- 4H-silicon carbide (P63mc), defect pair of a Ga-on-Si substitution and a Cl-on-C substitution, 4H polytype, charge +1, spin 1/2, on the hexagonal site of C and the hexagonal site of Si, about Cs symmetry, nucleus: Si with 4 C at 1.87 to 1.90 Å, 3.15 Å from the atom with the most spin, mean of 2 alike: PBEsol on HSE06 geometries (remark: the isotropic part lacks core polarization) isotropic part of the ²⁹Si hyperfine tensor -27.0 MHz, b(²⁹Si) (A∥ = a + 2b) -1.41 MHz